HfSnGe4Si2O16 (Cm) by HSE06@PBE → calculated band gap 4.0 eV
ordered AgI0.5Br0.5 (Imm2) by HSE06@PBE → calculated band gap 1.7 eV